DFT results

crystal & space group & system & method & remark & result & lab value \\
\hline
Mg5PdZn2 & Fmmm & Ag(Pd), 1 of 4 replaced & PBEsol & - & substitution energy 0.86 eV & - \\
MgSnO3 & Cmcm & - & LDA & - & calculated bandgap 1.94 eV & MgSnO3 (phase not stated): optical gap 3.38 eV (film, direct allowed, spray-deposited from 1:1 Mg:Sn solution, annealed at 500 C, Tauc plot) \\
NaPrO2 & I41/amd & (001)-oriented surface, 5.4 Å slab & r²SCAN+SOC & - & magnetic moment 0.50 μB/atom & - \\
Sc4Au2AgGa & R-3m & (11-20)-oriented surface, 9.5 Å slab & HSE06 & - & calculated bandgap 0.00 eV & - \\
Zr6C2N & P-31m & Hf(Zr), 1 of 18 replaced & r2SCAN & doubtful: the cells may differ in a second way, such as a distortion that only some of them made, so their differences needn't come from the stated change & substitution energy -0.08 eV & - \\
Nb3Mo9Al4 & P-4m2 & Mo(Al)^{0} (next to 10 Mo and 2 Nb), 32 atoms/cell & AM05 & - & density of electronic states g(E) within roughly 0.4 eV on either side of the Fermi level 0.546 states/eV per atom & - \\
V2Al3 & C2/m & Al(V)^{0}, 30-site supercell, μ_V at the V-rich limit & r2SCAN & - & formation enthalpy 1.19 eV & - \\
BaGa3Si & I4mm & neutral Ga vacancy (5-fold site), 45-atom cell & r²SCAN+SOC & - & density of electronic states g(E) within roughly 0.4 eV on either side of the Fermi level 0.259 states/eV per atom & - \\
InAl5Sb6 & Pm & - & r2SCAN & - & unit-cell edge length a 7.635 Å; unit cell dimension b 4.418 Å; length of lattice vector c 10.79 Å & - \\
NbPd2 & - & (110) surface slab, thickness ≈ 9 Å, Hf substituted for the outermost Nb & vdW-DF3-opt1 & - & density of electronic states g(E) within roughly 0.2 eV on either side of the Fermi level 0.614 states/eV per atom & - \\
Mg14Ge5O24 & Pbam & V(Mg)^{0} (site 6 of 6), 86 atoms/cell & PBEsol & - & total magnetization of the cell 2 μB; largest single-site spin moment (m_max) 0.344 μB & - \\
413 MAX phase Ti4AlN3 & - & Cr(Al), 25% Cr doping & vdW-DF-cx & - & total magnetization of the cell 3.015 μB; largest single-site spin moment (m_max) 2.760 μB & - \\
CaTi2O4-type Fe3O4 & - & - & HISS & not the ground state & largest single-site spin moment (m_max) 4.205 μB & Fe3O4 (Fd-3m): ordered moment 3.82 μB (for Fe, A site, polarized neutron diffraction) \\
Y3AlO & Pm-3m & Ta(Y), 1 of 24 replaced & PBEsol & - & density of electronic states g(E) within roughly 0.4 eV on either side of the Fermi level 0.549 states/eV per atom & - \\
HBiSe2O6 & Cc & 2D slab, 1L nanosheet & SCAN+rVV10 & doubtful & CBM depth below vacuum 2.30 eV & - \\
Si5C & P2/m & O substituting for C, 1 in 4 & GFN1-xTB (tight binding) & - & density of electronic states g(E) within roughly 0.4 eV on either side of the Fermi level 0.225 states/eV per atom & - \\
Mn6Ge2P & P-62m & - & r2SCAN & - & density of electronic states g(E) within roughly 0.4 eV on either side of the Fermi level 0.484 states/eV per atom; spin polarisation near the Fermi level -45.79 %; largest single-site spin moment (m_max) 3.182 μB & - \\
ZrNbW4 & F-43m & Ta substituting for Zr, 1 in 4 & r2SCAN & - & substitution energy 0.71 eV & - \\
BaAl2Ti2O8 & P-3 & V(Ti)^{0}, 26 atoms/cell & HSE06 & doubtful & calculated largest energy gap near the Fermi level 2.435 eV & - \\
V3S4 & C2/m & (010)-oriented surface, 6.4 Å slab & HSE06 & not the ground state & CBM depth below vacuum 4.63 eV & - \\
BaIrNiSi2 & I-4m2 & Mn(Ir), 1 of 5 replaced & PET-OMat-S (machine-learned potential) & - & substitution energy 1.15 eV & - \\
In6Ga2Bi & C2/m & (100)-oriented surface, 9.6 Å slab & HISS+SOC & doubtful & density of electronic states g(E) within roughly 0.2 eV on either side of the Fermi level 0.360 states/eV per atom & - \\
FrGaSSe & P-1 & (100)-oriented surface, 11.1 Å slab & HSE06 & - & ionisation energy 5.75 eV & - \\
Sn5S6Se4 & C2/m & sheet, 1 layer & r²SCAN+D3(BJ) & - & CBM depth below vacuum 5.17 eV & - \\
Na2BiInSe4 & P2/m & Bi(Na)^{0} (site 1 of 2), 32 atoms/cell & HSE06 & doubtful & calculated occupied-unoccupied gap 0.139 eV & - \\
ordered PbS0.375Se0.125Te0.5 & R-3m & V(Pb)^{0} (next to 3 S and 3 Te), 32-atom cell, μi = μi(pure element) & r2SCAN & - & formation enthalpy 2.39 eV & - \\
BaThSb2 & R-3m & (11-20)-oriented surface, 6.9 Å slab & r2SCAN & - & surface energy per unit area 0.92 J/m^2 & - \\
ordered Ga0.6Al0.4As & I-4m2 & (100)-oriented surface, 8.0 Å slab & r2SCAN & - & surface energy per unit area 0.77 J/m^2 & - \\
BaAg2TiF8 & P2/m & V(F)^{0} (1-fold site), 36-atom cell, μi = μi(pure element) & PBEsol & - & formation enthalpy 4.34 eV & - \\
Na2MgSnSe4 & I-4 & - & r2SCAN & - & average volume per atom 29.4 Å3/atom & - \\
BaMg6Sn2 & P4/mmm & Sn(Mg)^{0} (14-fold site), 36-atom cell, μi = μi(pure element) & PET-OMAD-S (machine-learned potential) & - & formation enthalpy -0.41 eV & - \\
AlBiS2 & R-3m & (11-20) surface, 7.0 Å film & HISS & - & calculated Eg^dir 0.752 eV & - \\